DFT results

Ti<sub>6</sub>In<sub>2</sub>O in Fm-3m, cubic by SevenNet-l3i5 (machine-learned potential) -> enthalpy of formation -0.8 eV/atom
Sc<sub>2</sub>PdAu in P4/mmm, tetragonal by MACE-MPA-0 (machine-learned potential) (remark: without LO-TO splitting) -> ω<sub>max</sub>(Γ) 192 cm-1
Pb<sub>4</sub>SnSTe<sub>4</sub> in Cm, monoclinic by GGA-PBEsol (remark: without LO-TO splitting) -> ω<sub>max</sub>(Γ) 181 cm-1
Ba<sub>2</sub>SnBi<sub>2</sub> in Cmc2<sub>1</sub>, orthorhombic, (100) surface plane, film 7.0 angstroms in thickness by GGA-PBEsol (remark: doubtful) -> electron affinity 2.9 eV
La2LuNbO7 in Ama2 by GGA-PBEsol (remark: doubtful) -> electron effective mass m* 1.95 mₑ
PtNi2Cu3Al6 in Fmm2 by GGA-PBEsol -> length of lattice vector a 5.900 angstrom, lattice constant b 5.917 angstrom, c-axis length 17.52 angstrom
MgAl<sub>2</sub>B<sub>6</sub>, (10-10)-oriented film, ~14 Å slab cut parallel to {11-20} of the hexagonal parent structure, with Sn occupying the outermost Al sites by r²SCAN -> computed E<sub>g</sub> 0.0 eV
La<sub>4</sub>Se<sub>3</sub>SO<sub>4</sub> in Cm, monoclinic by r²SCAN -> computed E<sub>g</sub> 0.9 eV
HfNi<sub>4</sub>P<sub>2</sub> in P4<sub>2</sub>/mnm, tetragonal, (001) surface plane, film 8.8 angstroms in thickness by HSE06 (remark: doubtful: it includes the strain energy of another functional's geometry) -> E<sub>surf</sub> 2.1 J m⁻²
Cu<sub>5</sub>Ge in Cmmm, orthorhombic, (100) surface plane, film 5.5 angstroms in thickness by PET-MAD-S 1.6 (machine-learned potential) -> E<sub>surf</sub> 1.5 J m⁻²
Ta5Pt in Cmmm, (010) surface, 6.7 Å film by GGA-PBEsol -> E<sub>surf</sub> 3.1 J m⁻²
ZrNbGe<sub>2</sub>Sb<sub>2</sub> in P4mm, tetragonal, neutral Nb-on-Zr antisite, 24 atoms/cell by TPSS -> N(E) within ~0.4 eV of E<sub>F</sub> 0.313 states/eV per atom
Ti<sub>2</sub>PtSi<sub>2</sub> in P4/mbm, tetragonal, (100) surface plane, film 12.4 angstroms in thickness by r²SCAN -> mean NN distance 2.460 angstrom, distance between the top and bottom atomic planes of the slab 11.26 angstrom, minimum distance between any two atoms 2.314 angstrom
Pd<sub>2</sub>Au<sub>2</sub>Al in I4/mmm, tetragonal, (001) surface plane, film 9.0 angstroms in thickness by r2SCAN+SOC -> N(E) within ~0.2 eV of E<sub>F</sub> 0.283 states/eV per atom
In3Ga3Al2P8 in Pm by DSH -> computed widest band gap in the vicinity of the Fermi level 2.062 eV, computed energy gap between occupied and unoccupied states 2.062 eV
Y<sub>4</sub>CoIrPd in P2/m, monoclinic by HISS -> atomic volume 22 Å^3/atom